First-principles data

reaction AlH(iPr-amd)* → AlH* + iPr-amd* on Al/Cu-terminated η2-CuAl(001) (axes b < c < a), iPr-amd: N,N'-diisopropylacetamidinate by harmonic transition-state theory on rev-vdW-DF2 (remark: this method missed its lab check on barriers; the barrier may be far too high, as the path may not begin at the reactant's lowest pose) → log10 of the forward rate constant in s⁻¹ (200 °C) 3.9, log10 of the forward rate constant in s⁻¹ (300 °C) 5.7, log10 of the forward rate constant in s⁻¹ (400 °C) 7.0, log10 of the backward rate constant in s⁻¹ (300 °C, per site at unit coverages) 5.0
HCHO* → HCO* + H* on Mo(110) precovered with 6.2 I/nm², in-plane cell area 1.12 nm² by harmonic transition-state theory on rev-vdW-DF2 (remark: this method missed its lab check on clean surfaces' barriers) → log10 of the forward rate constant in s⁻¹ (200 °C) 10.4, log10 of the forward rate constant in s⁻¹ (300 °C) 10.9, log10 of the forward rate constant in s⁻¹ (400 °C) 11.3, log10 of the backward rate constant in s⁻¹ (300 °C, per site at unit coverages) 4.6
cleavage of hydrogen from surface-bound CHOH, with COH and H both staying adsorbed, on NiAl(100) terminated by aluminum by harmonic transition-state theory on r2SCAN+rVV10//rev-vdW-DF2 (remark: the same calculation in rev-vdW-DF2 missed its lab check on barriers) → log10 of the forward rate constant in s⁻¹ (200 °C) -0.7, log10 of the forward rate constant in s⁻¹ (300 °C) 1.8, log10 of the forward rate constant in s⁻¹ (400 °C) 3.6, log10 of the backward rate constant in s⁻¹ (300 °C, per site at unit coverages) 3.5
MoOBr(ads) → MoBr(ads) + O(ads) on hexagonal MoSi2(10-11) (Si termination) by harmonic transition-state theory on r2SCAN+rVV10//rev-vdW-DF2 (remark: the same calculation in rev-vdW-DF2 missed its lab check on barriers) → log10 of the forward rate constant in s⁻¹ (200 °C) 9.8, log10 of the forward rate constant in s⁻¹ (300 °C) 10.4, log10 of the forward rate constant in s⁻¹ (400 °C) 10.8, log10 of the backward rate constant in s⁻¹ (300 °C, per site at unit coverages) 8.6